DFT results

## Si (silicon) in Fd3̄m, bismuth on the silicon site at the undissociated 60° dislocation, Burgers vector 1/2⟨110⟩, line along ⟨110⟩, glide plane (111), core structure: glide set, with a 5/7 ring and its core atoms paired along the line, one defect per 15.4 Å of line
HSE06 on r2SCAN geometries results
remark: the same calculation in r2SCAN missed its lab check
binding energy to the dislocation (positive if they attract, Fermi level 0.23 eV above the valence band): 0.76 eV
binding energy to the dislocation (positive if they attract, Fermi level 0.73 eV above the valence band): 0.76 eV

## amorphous indium gallium zinc oxide with an atomic ratio of In:Ga:Zn = 1:2:1, In atom (bonded to 6 O; to 7 O without the defect; 3.67 Å from the defect) at interstitial H (charge -1; as H on metal; nearest metals Ga at 1.6 Å, Zn at 2.6 Å, Ga at 2.8 Å, Zn at 2.9 Å and In at 3.0 Å)
HSE06 on r2SCAN geometries results
remark: such values missed their lab check, which had only other elements; a learned potential made the glass; usually not the lowest form at this charge; includes a lasting rearrangement of the glass; the sign means little, as η is near 1
quadrupole coupling C_Q of ¹¹⁵In: 221 MHz

## (101) surface of α-cristobalite SiO₂ with a single-silanol density of 4.9 nm⁻², etch step (*O)3Si(CH3) + HF(g) + H2O(g) → (*O)3SiF + CH4(g) + H2O(g) (HF replacing CH3, with H2O as the proton's relay), 1.63 nm² cell
HSE06-D3(BJ)//r2SCAN+rVV10 results
remark: not checked against measurements
co-adsorption energy of both molecules before reaction (negative if bound): -1.33 eV
reaction energy (from the separated reactants to the separated products, at the best site found): -1.36 eV

## amorphous In-Ga-O with In:Ga = 2:1, O atom (neighbours Ga at 1.92 Å (which has 6 O), Ga at 1.97 Å (5 O), In at 2.06 Å (5 O); 2.52 Å from the defect) at an O vacancy (charge 0; the missing O was bonded to 2 In and 1 Ga; nearest metals Ga at 1.5 Å, In at 1.9 Å, In at 2.4 Å, In at 3.2 Å and Ga at 3.3 Å), 1 eV broadening, energy scale calibrated to ZnO's measured peak
LAK with a full core hole on r2SCAN geometries results
remark: not checked against measurements; a learned potential made the glass
peak cross-section of the O K-edge absorption (1st of 3 peaks): 0.92 Mb
peak cross-section of the O K-edge absorption (2nd of 3 peaks): 0.69 Mb
peak cross-section of the O K-edge absorption (3rd of 3 peaks): 0.79 Mb

## amorphous In-Zn-O with In:Zn = 2:1, H atom (of a hydroxyl; nearest O at 0.983 and 1.65 Å; its O has Zn at 2.05 Å (which has 4 O), In at 2.13 Å (6 O), In at 2.26 Å (5 O)) at interstitial H (charge -1; as a hydroxyl; nearest metals In at 2.4 Å, In at 2.5 Å, Zn at 2.6 Å, In at 2.7 Å and In at 2.8 Å)
HSE06 on r2SCAN geometries results
remark: such values missed their lab check, which had only other elements; a learned potential made the glass; it may ionize in a larger cell; metals trap two of the electrons, and in HSE06 such forms are almost never as stable as charge +1; includes a lasting rearrangement of the glass
quadrupole coupling C_Q of ²H: 0.226 MHz
field-gradient asymmetry η: 0.10

## the second transition state in the aqueous cleavage of the Si-Ge bond of Si(OH)F2-GeH3 (a cluster model of SiGe) by HF2⁻, 3 further explicit waters, etchant at 1 mol/L, associative path; at this point: Si-F forms and 4 H transfers
ωB97M-V/SMD//B3LYP-D4 results
Si-Ge Wiberg bond order (bond to the leaving group): 0.79
intrinsic atomic orbital charge on the central Si: 1.71 e
intrinsic atomic orbital charge on the leaving Ge: 0.04 e
Si-F Wiberg bond order (forming bond): 0.20

## 4H-SiC in P63mc, B on C's site next to Ge on Si's site, 4H polytype, charge +1, spin 1, on the hexagonal site of Si and the quasi-cubic site of C, about C1 symmetry
PBEsol on HSE06 geometries results
remark: such values missed their lab check; the ground state is unsure; not corrected for spin contamination; values under 150 MHz may be the supercell's
zero-field splitting D (spin-spin part only): 1730 MHz
size of the zero-field splitting E (spin-spin part only): 31 MHz

## decomposition of surface-bound H₂ to 2 surface-bound hydrogen atoms on Mo(321) already carrying 6.3 I per nm², 1.11 nm² cell
harmonic transition-state theory on optB88-vdW//rev-vdW-DF2 results
remark: the same calculation in rev-vdW-DF2 missed its lab check on clean surfaces' barriers; an adsorbed state may be short-lived; getting through the layer probably has a higher barrier; the saddle is mainly another motion than the bond's breaking
log10 of the forward rate constant in s⁻¹ (200 °C): 8.0
log10 of the forward rate constant in s⁻¹ (300 °C): 8.2
log10 of the forward rate constant in s⁻¹ (400 °C): 8.3

## aqueous acid attack by H₃O⁺ on cluster-modeled InP (In(OH)₂(H₂O)-PH₂) with hydrolytic In-P bond rupture, 3 further explicit waters, etchant at 1 mol/L, hydrolysis
PBE0-D3(BJ)/SMD//B3LYP-D4 results
remark: this method missed its lab check; includes the metal's uptake of water; the metal may hold too few waters
Gibbs energy of the first transition state relative to the separated reactants (3 H transfers, 25 °C): 40.8 kJ/mol
Gibbs energy of the intermediate relative to the separated reactants (with the bond whole and no new group other than water on the metal, 25 °C): -0.6 kJ/mol
Gibbs energy of the product complex relative to the separated reactants (25 °C): 4.7 kJ/mol

## aqueous reaction of the HF₂⁻ ion with ZrF₃–OSi(OH)₃ (a molecular model of zirconium silicate) to cleave the Zr–O linkage, 3 further explicit waters, etchant at 1 mol/L, a path on which the metal first binds the new group
PBE0-D3(BJ)/SMD//B3LYP-D4 results
remark: this method missed its lab check; in ωB97M-V/SMD it lies below a neighboring minimum, so is no barrier from that side; includes the metal's uptake of water; the metal may hold too few waters; forms with a further bridge, which can be much lower, were left out
Gibbs energy of the third transition state relative to the separated reactants (H transfer, 25 °C): -109.2 kJ/mol

## aqueous acid attack by H₃O⁺ on cluster-modeled ZnSe (Zn(OH)(H₂O)₂-SeH) with hydrolytic Zn-Se bond rupture, 3 further explicit waters, etchant at 1 mol/L, hydrolysis
PBE0-D3(BJ)/SMD//B3LYP-D4 results
remark: this method missed its lab check; the metal has fewer neighbors than in many solids, so may react far more easily than its film; the metal may hold too few waters; ωB97M-V's barriers on metals are below measured ones
Gibbs energy barrier at 25 °C (largest rise from the reactants or any minimum reached first): 54.8 kJ/mol
log10 of the Eyring rate per bond in s⁻¹ (25 °C, 1 mol/L of etchant): 3.2

## HfZrO₄ (HZO) in P2₁, rhodium at the hafnium position, an ordered alloy
DD-RSH-CAM results
remark: less sure for a partly filled d or f shell
transition level above valence band (+2/+1): 1.09 eV
transition level below conduction band (+2/+1): 5.63 eV
transition level above valence band (+1/0): 1.68 eV
transition level below conduction band (+1/0): 5.04 eV
transition level above valence band (0/-1): 2.36 eV
transition level below conduction band (0/-1): 4.36 eV

## monoclinic hafnium oxide in P2₁/c, tin at the hafnium position paired with nitrogen at the oxygen position, charge +1, on the O site with 3 Hf at 2.04 to 2.14 Å, atom: Sn with 6 O at 2.05 to 2.53 Å and 1 N at 2.11 Å, part of the defect
r2SCAN ΔSCF results
remark: such values missed their lab check, which had only other elements
core-level Sn 3d binding-energy shift (relative to Sn on Hf's site at charge 0): -0.11 eV
initial-state part of the Sn 3d shift (relative to Sn on Hf's site at charge 0): -0.01 eV
final-state (screening) part of the Sn 3d shift (relative to Sn on Hf's site at charge 0): -0.10 eV

## wurtzite aluminum nitride in P6₃mc, zinc at the aluminum position paired with germanium at the aluminum position, charge +1, spin 1/2, about C1 symmetry, nucleus: Ge with 4 N at 1.83 to 1.88 Å, part of the defect, 3.76 Å from the atom with the most spin
HSE06 results
remark: the isotropic part lacks core polarization
principal ⁷³Ge hyperfine value (smallest in size): 0.69 MHz
principal ⁷³Ge hyperfine value (middle in size): 0.82 MHz
principal ⁷³Ge hyperfine value (largest in size): 0.89 MHz

## Si₃N₄ on polar GaN surfaces, N atom (bonded to 4 Ga at 1.87 to 2.02 Å; 3.2 Å from the defect's centre; 5.9 Å into the GaN from the interface at the N face (000-1) of GaN) at an N vacancy (charge +3; 6.0 Å into the GaN from the interface at the N face (000-1) of GaN) in a stack
HSE06 ΔSCF results
remark: atoms' shifts narrowly missed their lab check; one small model of the interface
core-level N 1s binding-energy shift (relative to the same atom without the defect): 1.34 eV

## polar orthorhombic (Pca21) HfO₂ with In on 6.25% of the cation sites and compensating vacancies on 1.56% of the O sites, (111) film at 0% biaxial strain, one quasi-random Hf30In2O63 cell, uniform polarization reversal through the tetragonal structure
LDA results
remark: the same calculation in r2SCAN+rVV10 missed its lab check; real films switch at far lower fields
intrinsic coercive field from the path's steepest slope (forward): 15.3 MV/cm
intrinsic coercive field from the path's steepest slope (backward): 15.6 MV/cm

## amorphous La₂Si₂O₇ with one added La atom, charge +2, mean over cells' lowest sites
r2SCAN results
remark: a learned potential made the glass; charge or spin leaves the guest in some cells
Bader charge of La: 2.09 e
net spin moment: 1 μB

## Ru(Me-amd)(CO) adsorbed on Ru(10-15) precovered with 11.8 O per nm², 1.35 nm² cell, Me-amd: N,N'-dimethylacetamidinate
rev-vdW-DF2 results
remark: the search may have missed a lower arrangement of the layer
shortest bond from adsorbate Ru to surface Ru: 2.56 Å
longest Ru-N bond length within the adsorbate: 2.06 Å
longest C-N bond length within the adsorbate: 1.44 Å
longest Ru-C bond length within the adsorbate: 2.54 Å
C-C bond length within the adsorbate: 1.49 Å
C-O bond length within the adsorbate: 1.15 Å

## the aqueous cleavage of the Ge-O bond of GeH2(GeH3)-OH (a cluster model of germanium) by HF, 3 further explicit waters, etchant at 1 mol/L, associative path
PBE0-D3(BJ)/SMD//B3LYP-D4 results
remark: this method missed its lab check
Gibbs energy of the product complex relative to the separated reactants (25 °C): 17.0 kJ/mol

## ZrN/Ga₀.₆₇Sc₀.₃₃N/ZrN stack in short circuit ((0001)-oriented wurtzite film, N-terminated (111) electrodes), 8 cation planes thick, ordered alloy with zigzag chains of the rarer cation, rock-salt ZrN strained to fit the film, abrupt single-domain model, planes counted from the interface that the polarization points away from
r2SCAN+rVV10 results
remark: not checked against measurements; an electrode reconstructed
mean cation Bader charge in cation plane 7: 1.70 e
mean cation Bader charge in cation plane 8: 1.72 e

## polar orthorhombic (Pca21) HfO₂ with Pr on 6.25% of the cation sites and compensating vacancies on 1.56% of the O sites, stress-free, one quasi-random Hf30Pr2O63 cell, uniform polarization reversal with oxygen crossing the cation planes, through Pbcm
r2SCAN+rVV10 results
remark: 4f levels left out
volume per cation site (at the transition state): 33.04 Å³
theoretical band gap (at the transition state): 3.89 eV

## Mo at the Si site of the Σ5 (310) symmetric tilt grain boundary about [001] in fluorite CoSi₂, 1.12 solute atoms per nm²
r2SCAN + Landauer transport results
remark: this method missed its lab check on pure metals' clean boundaries; a lower structure may exist; may not be converged
specific resistance added to the clean boundary's: 0.11 fΩ m²
specific resistance: 2.46 fΩ m²
mean electron reflection probability: 66.2 %
Landauer conductance per area: 0.2689 ×10¹⁵ S/m²

## clean Ge(100)-p(2×2) with buckled dimers, reacted SiH3Cl (split into SiH3 (on Ge) and Cl (on Ge)), coverage 0.78 per nm²
r2SCAN on r2SCAN+rVV10 geometries results
remark: other products may be lower
shift of the vacuum level by the adsorbate (relative to the adsorbate-free surface): 0.20 eV

## hydroxylated α-Al2O3(1-102), with 4.1 terminal OH and 4.1 bridging OH per nm², S atom (bonded to H and C, and to Al of the surface; accepting an H bond from O, donating an H bond to O) of intact adsorbed EtSH, coverage 0.82 per nm²
r2SCAN+rVV10 results
remark: at best metastable, as a reacted form is lower
bond length S-H: 1.46 Å
bond length S-C: 1.83 Å
bond length S-Al (to the surface): 2.44 Å
hydrogen-bond length from H to its acceptor (accepted from O): 2.40 Å
hydrogen-bond length from H to its acceptor (donated to O): 1.43 Å
height above the adsorbate-free surface's top heavy atom: 0.7 Å

## In at an Ti site in a-Ti₄₂C₁₇N₄₁, mean over sites
RPBE on r2SCAN geometries results
remark: not checked against measurements; a learned potential made the glass; some hops differ from the host atom's; sites were chosen for an easy hop of the host's atom
binding energy to a neighbouring Ti vacancy (positive if they attract): 0.47 eV

## amorphous GeSe, reaction Ge-Se + NH3 → Ge-NH2 + H-Se of one molecule with one Ge-Se bond, at one 2.4 Å bond picked as typical, with the attacked Ge bonded to 4 Se, and the leaving Se to 2 Ge at an angle of 98° to the bond, in the product
r2SCAN+rVV10 results
remark: a learned potential made the glass
distance from the attacked Ge to the leaving Se: 3.38 Å
distance from the attacked Ge to the molecule's N: 1.86 Å
distance from the molecule's N to the transferred H: 3.27 Å
distance from the leaving Se to the transferred H: 1.49 Å

## amorphous InGaZnO₄ (a-InGaZnO₄), Zn atom (bonded to 4 O; 2.30 Å from the defect) at an O vacancy with one H 4.1 Å away (charge -1; as H on metal; the missing O was bonded to 2 Ga and 1 Zn; the metals nearest to the vacant site are In at 2.0 Å, In at 2.1 Å, In at 2.4 Å, Ga at 2.8 Å and Ga at 3.5 Å)
r2SCAN results
remark: such values missed their lab check; a learned potential made the glass; it may ionize in a larger cell; metals trap two of the electrons, and in HSE06 such forms are almost never as stable as charge +1
quadrupole coupling C_Q of ⁶⁷Zn: 17.3 MHz
field-gradient asymmetry η: 0.72

## zinc-blende GaAs in F-43m, Ta on Ga's site, charge +2, no free-carrier scattering, 1e20 defects/cm³, 300 K, relaxation-time approximation
PBEsol (partly with r2SCAN force constants) + T-matrix and Boltzmann transport results
remark: the same calculation in r2SCAN missed its lab check on dopants that give free carriers; the defect's scattering is probably a little low; from a small supercell, whose images affect the defect strongly
phonon frequency (below which 50% of the heat is carried): 1.1 THz
phonon mean free path (below which 50% of the heat is carried): 200 nm

## the reaction HfNBr3* → HfNBr2* + Br* on Hf/N-terminated HfN(100)
RPBE//rev-vdW-DF2 results
activation barrier from the adsorbed reactant: 0.41 eV

## freestanding (001)-oriented monoclinic HfO₂ (P21/c) thin film with a thickness of 6 cation layers, 2×1 cell, bare, doped with 2 Lu for Hf and 1 O vacancy per 53 Å² cell, dopants in the middle layers
one-shot HSE06 on r2SCAN+rVV10 orbitals and geometries results
remark: not checked against measurements
solution energy (taking up bixbyite Lu2O3 and giving off monoclinic HfO2): 0.770 eV per Lu

## TaB₂ (tantalum diboride) in P6/mmm, vacancy-mediated migration of magnesium, on Ta's site, paired with a vacancy of Ta
optB86b-vdW on r2SCAN geometries results
remark: not checked against measurements; a structure wasn't relaxed in its final electronic state
solute-vacancy binding energy (positive if they attract): 0.01 eV

## beta-gallium oxide in C2/m, oxygen vacancy paired with zinc at the gallium position, charge 0, spin 1/2, on the O site with 3 Ga at a mean 1.91 Å and the Ga site with 6 O at a mean 2.00 Å, about C1 symmetry, nucleus: O with 3 Ga at 1.84 to 1.95 Å, 1.84 Å from the atom with the most spin
DD-PBE0 on HSE06 geometries results
remark: this charge is never the stable one
isotropic ¹⁷O hyperfine coupling a: -47.8 MHz
axial ¹⁷O hyperfine coupling b (A∥ = a + 2b): -9.84 MHz
quadrupole coupling eQVzz/h of ¹⁷O: 6.72 MHz
net spin on the atom (in its Voronoi cell): 0.060 electrons